Simulation summary

GeBiGaTe4 (C2/m) by rVV10 => near-Fermi-level density of states (DOS, window half-width ≈ 0.4 eV) 0.429 states/eV per atom
CaLa2Pt2 (P4/mbm), V_Pt^{×} defect, cell size N_atoms = 30 by HISS => near-Fermi-level density of states (DOS, window half-width ≈ 0.4 eV) 0.678 states/eV per atom
VIn3Ga (R-3m) by PBEsol => near-Fermi-level density of states (DOS, window half-width ≈ 0.4 eV) 0.786 states/eV per atom, spin polarisation of the electronic states near the Fermi level -22.63 %, largest on-site spin moment 0.658 Bohr magnetons, ΔE_mix vs. Im-3m VGa4 and Im-3m VIn4 10.49 meV atom⁻¹
Ni6In2SnSb (P-6m2), Pt_Ni defect (next to 2 In, 6 Ni and 3 Sb), 1 in every 24 substituted by mBEEF => near-Fermi-level density of states (DOS, window half-width ≈ 0.4 eV) 0.585 states/eV per atom
TiTaAl4 (I-4m2), N_i^{×} defect, cell size N_atoms = 24 by HISS => near-Fermi-level density of states (DOS, window half-width ≈ 0.4 eV) 0.366 states/eV per atom
Sn3Sb4 (C2/m) by r2SCAN => near-Fermi-level density of states (DOS, window half-width ≈ 0.4 eV) 0.352 states/eV per atom
ordered Ti2Mo0.5W0.5P2 (P4/m) by BLYP => near-Fermi-level density of states (DOS, window half-width ≈ 0.4 eV) 0.662 states/eV per atom, ΔE_mix vs. P4/mbm Ti2WP2 and P4/mbm Ti2MoP2 -0.795 meV atom⁻¹
TiV3Ru2Si4 (Amm2) by PBEsol => near-Fermi-level density of states (DOS, window half-width ≈ 0.4 eV) 0.993 states/eV per atom
GeSiC (I-4m2), As substituting for Si, 1 in 10 by SCAN+rVV10 => near-Fermi-level density of states (DOS, window half-width ≈ 0.4 eV) 0.130 states/eV per atom
ZnCdGePbAs4 (C2) by PBEsol => near-Fermi-level density of states (DOS, window half-width ≈ 0.4 eV) 0.175 states/eV per atom, ΔE_mix vs. I-42m Zn2GePbAs4 and I-42m Cd2GePbAs4 0.809 meV atom⁻¹
Rh2PtSn (P4/mmm) by PBEsol => near-Fermi-level density of states (DOS, window half-width ≈ 0.4 eV) 0.839 states/eV per atom
MgPtGa3 (I4mm), Li substituting for Mg, 11.1% Li by HSE06 => near-Fermi-level density of states (DOS, window half-width ≈ 0.4 eV) 0.288 states/eV per atom